Calculated properties

MgCd2S3 (space group Cm), Ga substituting for Cd (site 4 of 4), 1 in 12 / r²SCAN / a: 15.12 Å / length of lattice vector b: 4.115 Å / unit cell dimension c: 9.757 Å / average nearest-neighbor distance at the 4-coordinate dopant site: 2.435 Å / relative change in volume per atom: -0.238 %
NbSi<sub>4</sub>C<sub>5</sub> (space group P3m1) / r²SCAN / a: 3.125 Å / unit cell dimension c: 13.14 Å
MoN (space group P3m1), Nb-on-Mo substitution, 1 in 18 / r²SCAN / a: 2.867 Å / unit cell dimension c: 2.842 Å / average nearest-neighbor distance at the 6-coordinate dopant site: 2.184 Å / relative change in volume per atom: 0.408 %
Cs<sub>3</sub>PdH<sub>5</sub> (space group P4/mbm) / r²SCAN / a: 8.148 Å / unit cell dimension c: 6.313 Å